{"formula": "monoclinic KPO3", "sg": "P21/c, #14", "case": "interstitial hydrogen (H(i))", "xc": "hybrid DFT (HSE06)", "(+/−) charge transition level above the VBM [eV]": 4.48, "(+/−) charge transition level below the CBM [eV]": 2.56}
{"formula": "chalcopyrite BeSnAs2", "case": "tin-site aluminum (Al(Sn))", "xc": "r2SCAN with HSE06 band edges", "(0/−) charge transition level above the VBM [eV]": 0.03, "(0/−) charge transition level below the CBM [eV]": 1.31}
{"formula": "monoclinic Sr3P14", "sg": "P21/c, #14", "case": "strontium vacancy (V(Sr)), atomic position 4e: 0.2, 0.16, 0.39", "xc": "r2SCAN with HSE06 band edges", "remark": "further charges may be stable", "(2+/0) charge transition level above the VBM [eV]": 0.51, "(2+/0) charge transition level below the CBM [eV]": 2.04, "(0/2−) charge transition level above the VBM [eV]": 1.04, "(0/2−) charge transition level below the CBM [eV]": 1.50}
{"formula": "TiS2", "sg": "R-3m", "case": "Al on Ti's site", "xc": "r2SCAN+rVV10 with HSE06 band edges", "(0/−) charge transition level above the VBM [eV]": 0.00, "(0/−) charge transition level below the CBM [eV]": 0.65}
{"formula": "In3GaN4", "sg": "Cm", "case": "C on N's site, site 2a at 0.43 0 0.1", "xc": "r2SCAN with HSE06 band edges", "remark": "further charges may be stable", "(3+/2+) charge transition level above the VBM [eV]": 0.94, "(3+/2+) charge transition level below the CBM [eV]": 0.06, "(2+/+) charge transition level above the VBM [eV]": 0.98, "(2+/+) charge transition level below the CBM [eV]": 0.03, "(+/0) charge transition level above the VBM [eV]": 1.00, "(+/0) charge transition level below the CBM [eV]": 0.01}
{"formula": "triclinic BaSb2F12", "sg": "P-1, #2", "case": "interstitial hydrogen (H(i))", "xc": "DD-RSH-CAM", "(+/−) charge transition level above the VBM [eV]": 8.56, "(+/−) charge transition level below the CBM [eV]": 3.12}
{"formula": "PbSb2O6-type CaSb2O6", "sg": "P-31m", "case": "Ca on Sb's site", "xc": "r2SCAN with HSE06 band edges", "(2−/3−) charge transition level above the VBM [eV]": 3.32, "(2−/3−) charge transition level below the CBM [eV]": 1.46}
{"formula": "monoclinic CuAlTeSe", "sg": "Cc, #9", "case": "tellurium-site fluorine (F(Te))", "xc": "r2SCAN with HSE06 band edges", "remark": "further charges may be stable", "(+/−) charge transition level above the VBM [eV]": 1.39, "(+/−) charge transition level below the CBM [eV]": 0.77}
{"formula": "ZnAs2", "sg": "P43212", "case": "As vacancy, site 8b at 0.0 0.98 0.87", "xc": "DD-RSH-CAM", "(+/0) charge transition level above the VBM [eV]": 0.69, "(+/0) charge transition level below the CBM [eV]": 1.04, "(0/−) charge transition level above the VBM [eV]": 0.99, "(0/−) charge transition level below the CBM [eV]": 0.74}
{"formula": "cubic Y2O3", "sg": "Ia-3", "case": "interstitial Al", "xc": "hybrid DFT (HSE06)", "(0/−) charge transition level above the VBM [eV]": 5.07, "(0/−) charge transition level below the CBM [eV]": 0.58}
{"formula": "α-Al2O3", "sg": "R-3c, #167", "case": "aluminum-site magnesium adjacent to aluminum-site magnesium (Mg(Al)–Mg(Al))", "xc": "hybrid DFT (HSE06)", "(+/0) charge transition level above the VBM [eV]": 0.18, "(+/0) charge transition level below the CBM [eV]": 7.93, "(0/−) charge transition level above the VBM [eV]": 0.85, "(0/−) charge transition level below the CBM [eV]": 7.25, "(−/2−) charge transition level above the VBM [eV]": 1.31, "(−/2−) charge transition level below the CBM [eV]": 6.79}
{"formula": "tetragonal Al2SiTe", "sg": "I-42d, #122", "case": "silicon antisite on the aluminum site (Si(Al))", "xc": "r2SCAN+rVV10 with HSE06 band edges", "(+/−) charge transition level above the VBM [eV]": 1.26, "(+/−) charge transition level below the CBM [eV]": 0.32}
{"formula": "monoclinic AgZnInTe3", "sg": "Cm, #8", "case": "silver-site strontium (Sr(Ag))", "xc": "hybrid DFT (HSE06)", "(+/0) charge transition level above the VBM [eV]": 1.01, "(+/0) charge transition level below the CBM [eV]": 0.01}
{"formula": "Ca3(PO4)2", "sg": "R-3m", "case": "interstitial O", "xc": "hybrid DFT (HSE06)", "remark": "further charges may be stable", "(+/0) charge transition level above the VBM [eV]": 1.20, "(+/0) charge transition level below the CBM [eV]": 6.29, "(0/2−) charge transition level above the VBM [eV]": 3.17, "(0/2−) charge transition level below the CBM [eV]": 4.32}
{"formula": "orthorhombic CsTaB2O6", "sg": "Pmn21, #31", "case": "tantalum-site cerium (Ce(Ta))", "xc": "hybrid DFT (HSE06)", "(+/−) charge transition level above the VBM [eV]": 1.30, "(+/−) charge transition level below the CBM [eV]": 3.63, "(−/2−) charge transition level above the VBM [eV]": 4.16, "(−/2−) charge transition level below the CBM [eV]": 0.77}
{"formula": "BaAg2SnSeS3", "sg": "P1", "case": "Al on Sn's site", "xc": "r2SCAN+rVV10 with HSE06 band edges", "(0/−) charge transition level above the VBM [eV]": 0.04, "(0/−) charge transition level below the CBM [eV]": 1.17}
{"formula": "2H-AlN", "case": "nitrogen-site carbon adjacent to aluminum-site magnesium (C(N)–Mg(Al))", "xc": "PBE0", "remark": "C_N–Mg_Al(+5) can rearrange into a lower defect; C_N–Mg_Al(+5) may not be converged; C_N–Mg_Al(+4) can rearrange into a lower defect; C_N–Mg_Al(+4) may not be converged", "(5+/4+) charge transition level above the VBM [eV]": 0.39}
{"formula": "monoclinic ZnWO4", "case": "tungsten-site niobium (Nb(W))", "xc": "r2SCAN with HSE06 band edges", "remark": "further charges may be stable", "(0/−) charge transition level above the VBM [eV]": 0.86, "(0/−) charge transition level below the CBM [eV]": 3.53}
{"formula": "rhombohedral La2MgGeO6", "sg": "R-3, #148", "case": "lanthanum-site zirconium (Zr(La))", "xc": "hybrid DFT (HSE06)", "(+/0) charge transition level above the VBM [eV]": 4.97, "(+/0) charge transition level below the CBM [eV]": 1.02, "(0/−) charge transition level above the VBM [eV]": 5.30, "(0/−) charge transition level below the CBM [eV]": 0.70, "(−/2−) charge transition level above the VBM [eV]": 5.60, "(−/2−) charge transition level below the CBM [eV]": 0.39}
{"formula": "K2Au2SnS4", "sg": "P-1", "case": "S vacancy, site 2i at 0.21 0.5 0.26", "xc": "hybrid DFT (HSE06)", "remark": "further charges may be stable", "(2+/0) charge transition level above the VBM [eV]": 0.86, "(2+/0) charge transition level below the CBM [eV]": 1.81}
{"formula": "monoclinic HfO2", "sg": "P21/c, #14", "case": "oxygen-site carbon adjacent to hafnium-site tungsten (C(O)–W(Hf))", "xc": "hybrid DFT (HSE06)", "remark": "C_O–W_Hf(+5) has rearranged away from the named sites; the host may rearrange around C_O–W_Hf(+4); C_O–W_Hf can rearrange into a lower defect", "(5+/4+) charge transition level above the VBM [eV]": 2.06, "(5+/4+) charge transition level below the CBM [eV]": 3.63}
{"formula": "P2Te2O9", "sg": "Cc", "case": "interstitial H", "xc": "hybrid DFT (HSE06)", "(+/−) charge transition level above the VBM [eV]": 3.72, "(+/−) charge transition level below the CBM [eV]": 1.35}
{"formula": "Bi2MgO6", "sg": "P42/mnm", "case": "interstitial Mg", "xc": "hybrid DFT (HSE06)", "remark": "further charges may be stable", "(2+/+) charge transition level above the VBM [eV]": 0.99, "(2+/+) charge transition level below the CBM [eV]": 0.05, "(+/0) charge transition level above the VBM [eV]": 1.02, "(+/0) charge transition level below the CBM [eV]": 0.01}
{"formula": "BaAl4O7", "sg": "Pnma", "case": "O vacancy, site 8d at 0.11 0.61 0.65", "xc": "hybrid DFT (HSE06)", "remark": "further charges may be stable", "(2+/0) charge transition level above the VBM [eV]": 3.93, "(2+/0) charge transition level below the CBM [eV]": 2.10}
{"formula": "monoclinic YCuSe2", "sg": "C2/m, #12", "case": "copper vacancy (V(Cu))", "xc": "hybrid DFT (HSE06)", "(0/−) charge transition level above the VBM [eV]": 0.04, "(0/−) charge transition level below the CBM [eV]": 1.93}
{"formula": "monoclinic Cu2ZnSiSe2S2", "sg": "C2, #5", "case": "copper-site magnesium (Mg(Cu))", "xc": "hybrid DFT (HSE06)", "(+/0) charge transition level above the VBM [eV]": 2.03, "(+/0) charge transition level below the CBM [eV]": 0.03}
{"formula": "cubic Cd3BeTe4", "sg": "P-43m, #215", "case": "tellurium-site fluorine (F(Te))", "xc": "r2SCAN+rVV10 with HSE06 band edges", "(+/−) charge transition level above the VBM [eV]": 0.88, "(+/−) charge transition level below the CBM [eV]": 1.22}
{"formula": "Ca2Al2O5", "sg": "Ima2", "case": "interstitial Al", "xc": "r2SCAN with HSE06 band edges", "remark": "further charges may be stable", "(3+/+) charge transition level above the VBM [eV]": 3.81, "(3+/+) charge transition level below the CBM [eV]": 1.49}
{"formula": "monoclinic Ag2Al2TeS3", "sg": "C2, #5", "case": "sulfur antisite on the aluminum site (S(Al))", "xc": "hybrid DFT (HSE06)", "(0/−) charge transition level above the VBM [eV]": 0.90, "(0/−) charge transition level below the CBM [eV]": 1.70, "(−/3−) charge transition level above the VBM [eV]": 2.10, "(−/3−) charge transition level below the CBM [eV]": 0.49}
{"formula": "SiS2", "sg": "P21/c", "case": "S on Si's site", "xc": "hybrid DFT (HSE06)", "remark": "further charges may be stable", "(2+/+) charge transition level above the VBM [eV]": 1.05, "(2+/+) charge transition level below the CBM [eV]": 3.03, "(+/0) charge transition level above the VBM [eV]": 1.12, "(+/0) charge transition level below the CBM [eV]": 2.96, "(0/2−) charge transition level above the VBM [eV]": 2.61, "(0/2−) charge transition level below the CBM [eV]": 1.47}
{"formula": "InGa3N4", "sg": "Cm", "case": "In vacancy", "xc": "hybrid DFT (HSE06)", "remark": "further charges may be stable", "(3+/2+) charge transition level above the VBM [eV]": 0.95, "(3+/2+) charge transition level below the CBM [eV]": 1.23, "(2+/+) charge transition level above the VBM [eV]": 1.12, "(2+/+) charge transition level below the CBM [eV]": 1.06, "(+/0) charge transition level above the VBM [eV]": 1.14, "(+/0) charge transition level below the CBM [eV]": 1.04}
{"formula": "orthorhombic LaYO3", "case": "oxygen vacancy (V(O)), Wyckoff position 8d at (0.19, 0.57, 0.69)", "xc": "r2SCAN with HSE06 band edges", "remark": "further charges may be stable", "(2+/+) charge transition level above the VBM [eV]": 3.27, "(2+/+) charge transition level below the CBM [eV]": 3.05, "(+/0) charge transition level above the VBM [eV]": 4.28, "(+/0) charge transition level below the CBM [eV]": 2.03, "(0/−) charge transition level above the VBM [eV]": 5.31, "(0/−) charge transition level below the CBM [eV]": 1.00}